DFT results

Task: estimate the rev-vdW-DF2 result for the band of the rock of CH3 bonded to two Al (mixed with the Si-O stretch of OH bonded to Al and Si; the higher in wavenumber of 2 such; one mode per cell) at the reacting site after the step O-SiMe3* + Al2Me6 → O-Al2Me5* + SiMe4 (earlier: SiMe3(NMe2) binds at O-H and loses NMe2 as HNMe2) on hydroxylated α-cristobalite SiO2(101) (single silanols, 4.9 OH/nm²) (1.6 nm² supercell) (remark: such values missed their lab check in r2SCAN+rVV10; the product may have lower forms).
Answer: harmonic frequency 824 1/cm